HSE06 on r2SCAN geometries gives a Zn atom (bonded to 4 O; 2.47 Å from the defect) at an O vacancy holding two H (charge +2; as one H on metal and a hydroxyl; the missing O was bonded to 2 In and 2 Zn; nearest metals Zn at 2.0 Å, In at 2.1 Å, In at 2.6 Å, Zn at 3.0 Å and Zn at 3.0 Å) in amorphous indium zinc oxide with an atomic In:Zn ratio of 1:2 (remark: such values missed their lab check; a learned potential made the glass) a C_Q(⁶⁷Zn) of 34.2 MHz. PBEsol at r2SCAN's lattice gives Pd on Si's site next to interstitial H in diamond cubic Si in Fd-3m (charge 0, C1 symmetry) a H–Pd bond length at the defect (64-site supercell, single k-point) of 1.668 angstrom. r2SCAN+rVV10 predicts that the reaction Sb (adatom) + As (top layer) → Sb (top layer) + As (adatom) (an adatom's exchange into the top layer) on clean Si(001)-2×1 terminated by a monolayer of As (2.36 nm² cell) has a lower bound on the imaginary vibrational wavenumber of the transition state of 81 cm⁻¹. HSE06 on r2SCAN geometries predicts that a Ga atom (neighbours O at 1.83, 1.86, 1.88 and 1.93 Å; nearest metal Zn at 2.79 Å; 3.61 Å from the defect) at interstitial H (charge 0; as H on metal; nearest metals Zn at 1.7 Å, Ga at 2.8 Å, Ga at 2.8 Å, Zn at 3.0 Å and Zn at 3.1 Å) in amorphous In-Ga-Zn oxide (In:Ga:Zn = 1:3:2) (remark: a learned potential made the glass; the structure isn't a minimum in HSE06; this form is never the stable one in HSE06) has a s-orbital spin population in the atom's PAW sphere of -0.001 electrons, a p-electron spin moment of the atom within its PAW sphere of -0.001 electrons and a d component of the site-projected spin magnetisation (PAW sphere) of 0.001 electrons. r2SCAN+rVV10//rev-vdW-DF2 predicts that RhCl(PF3) adsorbed on the Rh (111) facet (remark: the same calculation in rev-vdW-DF2 missed its lab check; the slab's lower magnetic state isn't used) has a ΔE_form, energy zero set by solid Rh and HCl, HF, PH3 and H2 gases of -3.85 eV. HSE06 on r2SCAN geometries predicts that an O atom (bonded to 4 In; 2.70 Å from the defect) at an O vacancy holding two H (charge +2; as one H on metal and a hydroxyl; the missing O was bonded to 1 In and 2 Ga; nearest metals In at 1.8 Å, Ga at 1.8 Å, Ga at 2.7 Å, Ga at 2.9 Å and Ga at 3.5 Å) in amorphous indium gallium oxide with an atomic In:Ga ratio of 3:1 (remark: such values missed their lab check; a learned potential made the glass) has a ¹⁷O quadrupole coupling constant (C_Q) of 1.43 MHz. rev-vdW-DF2 on r2SCAN+rVV10 geometries predicts that the reaction Ga-O + H2 → Ga-H + H-O of one molecule with one Ga-O bond in amorphous phase of InGaZnO4 (at one 2.13 Å bond picked for a low transition state, with the attacked Ga bonded to 5 O, and the leaving O to 2 Zn, 1 In and 1 Ga at angles of 93°, 121° and 129° to the bond) (remark: barely checked against measurements; a learned potential made the glass; probably about 0.2 eV too low, to judge by coupled cluster on molecules; the search is unsure in glasses with a metal; reducing the cations instead may be far more favourable) has a relative TS energy ΔETS (w.r.t. the gas-phase reactant and guest-free glass) of 1.07 eV and an Ea (from the molecule's lowest state next to the bond) of 0.44 eV. ωB97M-V/SMD//B3LYP-D4 gives the second transition state in the aqueous cleavage of the Si-O bond of Si(CH3)(OH)2-OSiH3 (a cluster model of a low-k organosilicate) by HF with HCl (3 further explicit waters, etchant at 1 mol/L, its parts already together, associative path; at this point: H transfer) a Wiberg bond index of the Si–O bond to the leaving group of 0.43, an IAO net charge q(Si) of the central atom of 1.84 e and a leaving-oxygen IAO charge of -0.94 e. r2SCAN meta-GGA predicts that Rh on La's site in hexagonal La2O3 in P-3m1 has a Bader charge on Rh for defect charge state q = +5 of 1.95 e, a Bader charge on Rh for defect charge state q = +3 of 1.97 e, a Bader charge on Rh for defect charge state q = +2 of 1.80 e, a Bader charge on Rh for defect charge state q = +1 of 1.45 e, a Bader charge on Rh for defect charge state q = 0 of 1.18 e and a Bader charge on Rh for defect charge state q = -1 of 0.87 e. GGA-PBEsol gives Hf3Au2Al in Fd-3m (r2SCAN structure) an average Fermi velocity of 2.31 ×10⁵ m/s. harmonic transition-state theory on r2SCAN+rVV10//rev-vdW-DF2 gives the surface reaction MoCl2_ads + H_ads → MoCl_ads + HCl_ads on Si-terminated Mo3Si(110) (remark: the same calculation in rev-vdW-DF2 missed its lab check on barriers) a log₁₀(k1/s⁻¹), forward step, per site with θ = 1 for each adsorbed reactant, T = 200 °C of 2.2, a log₁₀(k1/s⁻¹), forward step, per site with θ = 1 for each adsorbed reactant, T = 300 °C of 4.3, a log₁₀(k1/s⁻¹), forward step, per site with θ = 1 for each adsorbed reactant, T = 400 °C of 5.8 and a lg(k_rev/s⁻¹) at 300 °C, site-normalised, unit coverages of 12.3. DFT-LDA predicts that the RP-type layered perovskite Ca2HfO4 ((001) film at -2% biaxial strain, space group Pbca) (remark: not checked against measurements) has an energy cost of straining the stress-free cell of 69.3 meV per formula unit and a mean in-plane stress σ∥ (tension positive) of -4.9 GPa. B2GP-PLYP-D3(BJ)//ωB97X-D3(BJ) gives the gas-phase dissociative ionization e⁻ + SnH3(tBu) → SnH3 + tBu⁺ + 2 e⁻ (remark: not checked against measurements) a thermodynamic energy threshold E_thr at 0 K of 9.25 eV. ωB97M-V/SMD//B3LYP-D4 gives aqueous In-N scission with HBr as the etching species (InCl2(H2O)-NH2 cluster for InN) (3 further explicit waters, etchant at 1 mol/L, its parts already together, a path on which the metal first binds the new group) (remark: this method missed its lab check; the metal has fewer neighbors than in many solids, so may react far more easily than its film; the metal may hold too few waters; ωB97M-V's barriers on metals are below measured ones) a gas-phase electronic energy component of the Gibbs free energy of activation at 25 °C of 39.1 kJ/mol, a solvation contribution to the Gibbs free energy of activation (implicit solvent, 25 °C) of 14.6 kJ/mol, a zero-point vibrational energy (ZPVE) contribution to the Gibbs energy of activation at 25 °C of -4.6 kJ/mol, a thermal enthalpy term in the activation free energy at 25 °C of -0.9 kJ/mol and a −TΔ‡S (25 °C) of 3.3 kJ/mol. DFT-LDA gives wurtzite GaN with 25% Sc on the cation sublattice ((0001) film at +3% biaxial strain, one quasi-random Ga36Sc12N48 cell) (remark: the same calculation in r2SCAN+rVV10 missed its lab check) a high-frequency dielectric constant perpendicular to the c axis of 6.25 and an electronic dielectric constant along [0001] of 6.37. HSE06 (relaxed in HSE06) predicts that interstitial O in amorphous In-Ga oxide (In:Ga = 1:1) (at a site where it rests at charge 0 as a peroxide ion, with O bonded to Ga at 1.95 Å, and O bonded to Ga at 1.92 Å, Ga at 1.96 Å, Fermi level at the conduction band minimum, against ½O2) (remark: a learned potential made the glass; not checked against measurements, and a related check on crystals missed; one site in one model) has an E_form, charge state 0 of 0.92 eV, an E_form, charge state -1 of 0.06 eV and an E_form, charge state -2 of -1.01 eV.